{"compound": "single V atom on a suspended 1T-PtSe2 monolayer containing a single Pt vacancy", "method": "RPBE on r2SCAN+rVV10 geometries", "remark": "not checked against measurements; the top is a crossing of two electronic states; a trap on the path costs more to leave; from below, a trap on the path costs more to leave; assumes that the spin changes freely; leaving the opening costs more", "crossing barrier from the upper face to the lower face, with the landed adatom as initial state [eV]": 0.09, "activation energy for passing through the sheet from below, starting from the landing site [eV]": 1.33}
{"compound": "*AlH(CH3)2Cl → *Al(CH3)2Cl + *H on NiAl(100) (Al-terminated)", "method": "harmonic transition-state theory on RPBE//rev-vdW-DF2", "log10 of the reverse reaction rate per site in s⁻¹ at unit coverages and 300 °C": 5.7}
{"compound": "cubic ZrC", "space_group": "Fm-3m, no. 225", "system": "Sn hopping between interstitial positions", "method": "r²SCAN", "net atomic charge of Sn from Bader analysis, lowest-energy state [e]": -0.49, "magnetic moment of Sn in the lowest-energy state [Bohr magnetons]": 0, "defect relaxation volume in the ground state [Å3]": 27.0, "shortest Sn-C distance in the lowest-energy state [Å]": 2.23, "shortest Sn-Zr distance in the lowest-energy state [Å]": 2.60}
{"compound": "diamond-cubic Ge", "space_group": "Fd-3m", "system": "vacancy of Ge next to interstitial F, in its lowest form at each charge", "method": "HSE", "relaxation volume in charge state 0 [Å3]": -3.9, "biaxial strain coefficient of the defect formation energy ((001) plane, tensile positive), lowest value over all orientations, charge state 0 [meV/%]": -18, "(dE_f/dε_∥)_max over orientations, (001) biaxial strain, tension positive, q = 0 [meV/%]": 105, "strain sensitivity of the defect formation energy under [110] uniaxial tensile stress, signed minimum over orientations (q = 0) [meV/%]": -37, "dE_f/dε for uniaxial stress ∥ [110] (ε > 0 in tension, q = 0, max. over orientations) [meV/%]": 139}
{"compound": "hexagonal Ti", "space_group": "P6_3/mmc, no. 194", "system": "dissolved Sc", "method": "RPBE on r2SCAN geometries", "remark": "the same calculation in r2SCAN missed its lab check on differences between solutes; this route is in doubt", "activation energy for vacancy-mediated diffusion at equilibrium, referenced to the most stable site [eV]": 2.55}
{"compound": "HfO2 (Pbcn, SG 60) with praseodymium at 12.5% of cation sites, charge neutrality being kept by oxygen vacancies at 3.12% of oxygen sites", "system": "zero external stress, random alloy modelled by one Hf28Pr4O62 SQS", "method": "r2SCAN+rVV10", "remark": "not checked against measurements; 4f levels left out", "calculated E_gap (counting any defect levels) [eV]": 4.1}
{"compound": "the first transition state in the aqueous cleavage of the Al-P bond of Al(OH)2(H2O)-PH2 (a cluster model of AlP) by HCl", "system": "3 further explicit waters, etchant at 1 mol/L, its parts already together, a path on which the metal first binds the new group; at this point: Al-Cl forms", "method": "B3LYP-D4/C-PCM", "Al–P(leaving group) distance [Å]": 2.348, "magnitude of the imaginary vibrational frequency [cm^-1]": 60, "forming Al–Cl bond distance [Å]": 3.092, "angle between the forming bond and the leaving-group bond [°]": 81}
{"compound": "rutile TiO2", "space_group": "P4_2/mnm, no. 136", "system": "W substituting for Ti, net magnetization 0 μB (q = +2), 1 μB (q = +1)", "method": "DD-r2SCAN", "remark": "depends on the cell's size; from an extrapolated curve; such barriers missed their lab check, and real ones can be far lower", "classical electron capture barrier at charge +2 from the configuration coordinate diagram [eV]": 0.07, "electron capture barrier from Marcus theory (initial charge state +2) [eV]": 0.08}
{"compound": "4H-SiC", "system": "pair made of F substituting for C and vanadium substituting for Si, 4H polytype, charge +1, spin 3/2, on the hexagonal site of C and the quasi-cubic site of Si, about C1 symmetry, nucleus: Si with 4 C at 1.86 to 1.89 Å, 3.12 Å from the atom with the most spin", "method": "PBEsol on HSE06 geometries", "remark": "this charge is never the stable one; a state with opposed spins is lower; the ground state is unsure; the isotropic part lacks core polarization", "A_iso(²⁹Si) [MHz]": -12.5, "²⁹Si dipolar hyperfine coupling T (A∥ = a_iso + 2T) [MHz]": -0.63}
{"compound": "amorphous InGaZnO4 with a surface OH density of 6.9 nm⁻²", "system": "band of the O-H stretch of hydrogen-bonded OH bonded to two Zn (one mode per cell) at the reacting site before the step O-SiH2(NEt2)* + H2O → O-SiH2(OH)* + HNEt2 (earlier: SiH2(NEt2)2 binds at O-H and loses NEt2 as HNEt2), A_cell = 1.2 nm²", "method": "r2SCAN+rVV10", "remark": "not checked against measurements; one small patch, and a learned potential made the glass", "integrated IR absorption intensity per cell, polarised along the surface normal [km/mol]": 18}
{"compound": "cubic Al", "space_group": "Fm-3m, no. 225", "system": "randomly placed Nb atoms on Al sites, mean over directions with stationary atoms, 2.9 defects for every 100 sites of the host lattice", "method": "PBEsol + Kubo-Greenwood", "residual electrical resistivity [micro-ohm cm]": 18.6, "ρ_res/c (c = defect concentration) [μΩ cm per % of sites]": 6.4}
{"compound": "O(ads) on Ir(111) carrying 1.9 preadsorbed hfac ligands per square nanometre", "system": "1.61 nm² cell, hfac: hexafluoroacetylacetonate", "method": "optB88-vdW//rev-vdW-DF2", "remark": "the same calculation in rev-vdW-DF2 missed its lab check on clean surfaces; the clean surface's cell may differ in width", "change in adsorption energy relative to the clean surface (positive = weaker binding) [eV]": 0.13}
{"compound": "gas-phase reaction [ZnMe(OEt)]2 → 2 ZnMe(OEt)", "method": "a collision-limit estimate on ωB97M(2)//PBE0-D3(BJ)", "remark": "not checked against measurements", "common logarithm of an upper bound on the high-pressure-limit rate constant in s⁻¹ at 200 °C": 1.5, "common logarithm of an upper bound on the high-pressure-limit rate constant in s⁻¹ at 300 °C": 4.5, "common logarithm of an upper bound on the high-pressure-limit rate constant in s⁻¹ at 400 °C": 6.6}
{"compound": "polar orthorhombic (Pca21) HfO2 with Ba on 6.25% of the cation sites and Nb on 12.5% of the cation sites", "system": "stress-free, one quasi-random Hf26Nb4Ba2O64 cell", "method": "r2SCAN+rVV10", "⟨ε^S⟩, static relative permittivity": 25.0, "static k value along the long a-axis at fixed strain": 22.4, "constant-strain static dielectric constant, b-axis component": 27.3, "static relative permittivity εr along the polar c-axis at constant strain": 25.2}
{"compound": "gas-phase reaction Ni(CO)3(PH3) → Ni(CO)2(PH3) + CO", "method": "ωB97M-V//PBE0-D3(BJ)", "remark": "this method missed its lab check; unsure, as CCSD(T) disagrees", "ΔG (500 K, 1 bar) [kJ/mol]": 23, "ΔG (700 K, 1 bar) [kJ/mol]": -10}
{"compound": "quartz-type GeO2", "system": "pair made of Al substituting for Ge and Si substituting for Ge, charge +1, spin 1, about C1 symmetry, nucleus: Al with 4 O at 1.68 to 1.84 Å, part of the defect, 1.84 Å from the atom with the most spin", "method": "r2SCAN on HSE06 geometries", "quadrupole coupling constant CQ(²⁷Al) [MHz]": -15.9, "spin density integrated over the atom's Voronoi cell [electrons]": -0.022}
{"compound": "hexagonal TaN", "space_group": "P-62m, no. 189", "system": "ε-phase, shear system (11-20)[0001], fully relaxed except for the applied shear stress", "method": "r²SCAN", "lowest Christoffel eigenvalue ρv² over all propagation directions at 17.5% shear strain [GPa]": 7.4}
{"compound": "α-cristobalite SiO2(101) with 4.9 single silanols per nm²", "system": "band of the torsion of OH bonded to Si (mixed with the torsion of NH2 bonded to N; 3 modes per cell) at the reacting site after the step O-MoCl4* + N2H4 → O-MoCl3(NHNH2)* + HCl (earlier: MoCl5 binds at O-H and loses Cl as HCl), 1.6 nm² cell", "method": "r2SCAN+rVV10", "remark": "not checked against measurements; the product may have lower forms; less sure, as it couples to atoms that were held", "integrated IR absorption intensity per cell, polarised along the surface normal [km/mol]": 33}
{"compound": "ligand-exchange pathway from SiCl(CH2CH3)2(CH3) + Zn(C2H5)2 to SiCl(CH2CH3)3 + Zn(C2H5)(CH3) in the gas phase", "method": "r2SCAN-D4//ωB97X-D3(BJ)", "remark": "not checked against measurements", "H(products) − H(reactants) at 298 K [kJ/mol]": -9.5}
{"compound": "vitreous As2Se3", "system": "reaction As-As + HCl → As-Cl + H-As of one molecule with one As-As bond, typical homopolar bond of 2.52 Å, target As with 2 Se and 1 As neighbours, departing As with 2 Se and 1 As making 93° and 106° with the bond", "method": "transition-state theory on r2SCAN+rVV10", "remark": "not checked against measurements; a learned potential made the glass; other bonds change too; the highest of 4 saddles; rough, as the saddle's unstable mode wasn't resolved; no tunnelling or back reaction", "log10(A/s⁻¹) at 900 °C (ZPE term included in A)": 12.5}
{"compound": "cubic TiC", "space_group": "Fm-3m, no. 225", "system": "dissolved Hf, chemical-potential range limited by precipitation of the pure elements or by vacancies forming spontaneously, without other compounds as competing phases", "method": "r²SCAN", "remark": "this method missed its lab check; this route is in doubt", "equilibrium activation energy Q for diffusion via Ti vacancies in the Ti-rich limit, measured from its lowest-energy site [eV]": 10.93, "equilibrium activation energy for diffusion by the Ti vacancy mechanism, relative to its most stable site (C-rich limit) [eV]": 10.13}
{"compound": "F at the Σ11 (332)[1-10] symmetric tilt grain boundary in fcc Cu", "system": "0.83 solute atoms per nm²", "method": "r²SCAN", "remark": "this method missed its lab check", "solute segregation energy from its most stable site in bulk Cu to the most favourable segregation site (negative for exothermic segregation) [eV]": -0.84}
{"compound": "bixbyite Y2O3", "system": "Al substituting for Y, +1 charge state, C1 symmetry, close to C2", "method": "PBEsol at r2SCAN's lattice", "average distance between the defect Al atom and 4 neighboring O atoms [Å]": 1.870}
{"compound": "NbB2", "space_group": "P6/mmm", "system": "Rh migration by the vacancy mechanism, on Nb's site, paired with a vacancy of Nb", "method": "RPBE on r2SCAN geometries", "remark": "the same calculation in r2SCAN missed its lab check", "diffusion activation energy at constant vacancy concentration [eV]": 4.52}